When an unsupported 6-cation-layer ZrO2 (001) slab cleaved from the antipolar Pbca phase (indexed using lattice constants 10.1 × 5.3 × 5.1 Å, uncoated, 1 V_O and 2 Zr-site Al per lateral cell of 53 Å², dopants confined to the outermost cation plane) is calculated with one-shot HSE06 on r2SCAN+rVV10 orbitals and geometries (remark: not checked against measurements), the dissolution energy of α-Al₂O₃ in the host, with monoclinic ZrO2 expelled is 0.240 eV per Al.
We ran LDA on r2SCAN+rVV10 geometries on a suspended 6-cation-layer-thick TiO2 membrane cut parallel to the (101) plane of anatase (I41/amd) (2×1 cell, bare, 1 Al on Ti sites and 1 F on O sites per 39 Å² cell, dopants in the middle layers) (remark: not checked against measurements) and found that its solution energy (taking up corundum and HF and giving off rutile TiO2 and H2O) is -0.289 eV per Al and its magnitude of the doping-induced change in the vacuum-level step is 0.08 eV.
We ran one-shot HSE06 on r2SCAN+rVV10 orbitals and geometries on a vacuum-separated HfO2 (111) slab containing 6 cation planes and constructed from the non-centrosymmetric orthorhombic structure (space group Pca2_1) (P ∥ c, 1 × (OH⁻ at +P, H⁺ at −P), 2 Al_Hf + 1 V_O per 45 Å² cell, dopants in the −P surface cation layer) (remark: not checked against measurements; includes a lasting rearrangement of the host) and found that its dissolution energy of α-Al₂O₃ in the host, with monoclinic HfO2 expelled is 0.563 eV per Al.
When a freestanding (110)-oriented rutile GeO2 (P42/mnm) film 6 cation layers thick (bare 2×1 supercell of 36 Å² with 2 Al substituting for Ge and 1 O vacancy, dopants in cation layer 2 from the surface) is calculated with PBEsol on r2SCAN+rVV10 geometries (remark: not checked against measurements), the solution energy (taking up corundum and giving off rutile GeO2) is 0.528 eV per Al and the dopant-induced shift in the vacuum-level step ΔE_vac (dopant side minus far side) is -2.01 eV.